formula & space group & theory & remark & formation energy [eV/atom] \\
\hline
ZrCuSn & P-6m2, no. 187 & HSE06 hybrid DFT & doubtful: it includes the strain energy of another functional's geometry & -0.4 \\
RuPt5Al6 & C2/m, no. 12 & SG4 & - & -0.9 \\
ZrCu4Al & F-43m & MS-B86bl & - & -0.2 \\
TlZrS2Cl & P2_1/m, no. 11 & r2SCAN meta-GGA & - & -1.6 \\
TiNbSiC & P-6m2, no. 187 & PET-OMat-S (machine-learned potential) & - & -0.7 \\
ordered ZrS0.5Te0.25Se1.25 & P1, no. 1 & HSE06+D3(BJ) & doubtful: it includes the strain energy of another functional's geometry & -1.5 \\
ScCo2Ag & P4/mmm, no. 123 & HSE06 hybrid DFT & doubtful: it includes the strain energy of another functional's geometry & 0.0 \\
SrRuIrO6 & P312 & DFT (PBEsol) & - & -1.4 \\
ordered MoS1.5Se0.5 & Pm, no. 6 & rVV10 & - & -0.7 \\
GaB3As3P & P3m1, no. 156 & DFT (PBEsol) & - & 0.0 \\
BaZn4Ge2Si & P4/mmm & PBEsol+D3(BJ) & doubtful: it includes the strain energy of another functional's geometry & -0.2 \\
ordered In0.5Ga0.5Se & R-3m, no. 166 & MS2 & doubtful: it includes the strain energy of another functional's geometry & -0.4 \\
Ca4La2AlInO2 & I4/mmm & MACE-MPA-0 (machine-learned potential) & - & -1.4 \\
MgYGaGe2 & P3m1, no. 156 & HSE06 hybrid DFT & - & -0.5 \\
Li2BaMg2Si2 & R-3m & r2SCAN meta-GGA & - & -0.4 \\
HfPd2Si & P63/mmc & LAK & - & -0.6 \\
Fe4Al3GaGe4 & I4mm & DFT-LDA & doubtful: it includes the strain energy of another functional's geometry & -0.3 \\
ZrPtCu2 & Cmcm & DFT-LDA & doubtful: it includes the strain energy of another functional's geometry & -0.5 \\
PbSi5C6 & P31m, no. 157 & PET-MAD-S 1.6 (machine-learned potential) & - & 0.0 \\
Ca2YAgSe4 & P2/m & r²SCAN+D3(BJ)-ATM & - & -1.9 \\
AgInSeTe & I2_12_12_1, no. 24 & HSE06 hybrid DFT & - & -0.5 \\
RhCu3Ag & Cm & MACE-MPA-0 (machine-learned potential) & - & 0.1 \\
CaThI6 & C2/m, no. 12 & rVV10 & - & -1.7 \\
LiMoOsAl & F-43m, no. 216 & r²SCAN+SOC & - & -0.3 \\